Calculated properties

When an O atom (bonded to 4 In at 2.10 to 2.36 Å) in amorphous InGaZnO4 of low density (5.24 g/cm³) (defect-free, quenched sample 2) is calculated with r2SCAN with semicore states (remark: such values missed their lab check; a learned potential made the glass), the electric quadrupole coupling constant C_Q of the O-17 nucleus is 3.10 MHz.